{"compound": "amorphous InGaZnO4", "system": "O atom (bonded to 1 Ga and 3 Zn; 3.76 Å from the defect) at an O vacancy (charge 0; the missing O was bonded to 1 In, 1 Ga and 2 Zn; nearest metals Ga at 1.5 Å, Zn at 1.7 Å, In at 2.3 Å, Zn at 2.6 Å and Zn at 3.3 Å)", "method": "LAK on r2SCAN geometries", "remark": "such values missed their lab check; a learned potential made the glass", "C_Q(¹⁷O) [MHz]": 2.10}
{"compound": "amorphous In-Ga-Zn-O (In:Ga:Zn = 3:1:2)", "system": "O atom (bonded to 4 In; 3.04 Å from the defect) at an O vacancy (charge 0; the missing O was bonded to 3 In and 1 Zn; nearest metals Zn at 1.6 Å, In at 1.9 Å, In at 2.5 Å, In at 2.9 Å and In at 3.1 Å)", "method": "r²SCAN", "remark": "such values missed their lab check; a learned potential made the glass; it may ionize in a larger cell", "C_Q(¹⁷O) [MHz]": -3.32, "ηQ": 0.07}
{"compound": "amorphous In-Ga-Zn oxide (In:Ga:Zn = 5:1:6)", "system": "O atom (bonded to 3 In and 1 Zn; 2.53 Å from the defect) at interstitial H (charge -1; as a hydroxyl; nearest metals In at 2.2 Å, Zn at 2.4 Å, Zn at 2.5 Å, In at 2.5 Å and In at 2.9 Å)", "method": "r²SCAN", "remark": "such values missed their lab check; a learned potential made the glass; metals trap two of the electrons, and in HSE06 such forms are almost never as stable as charge +1; includes a lasting rearrangement of the glass", "C_Q(¹⁷O) [MHz]": 2.59, "ηQ": 0.60}
{"compound": "amorphous In-Ga-Zn-O (In:Ga:Zn = 1:3:6)", "system": "O atom (bonded to 2 In and 2 Zn; 2.76 Å from the defect) at an O vacancy (charge +2; the missing O was bonded to 1 In and 2 Zn; nearest metals In at 2.3 Å, Zn at 2.6 Å, Zn at 2.9 Å, Zn at 2.9 Å and Zn at 3.1 Å)", "method": "r²SCAN", "remark": "such values missed their lab check; a learned potential made the glass", "C_Q(¹⁷O) [MHz]": -4.36, "ηQ": 0.46}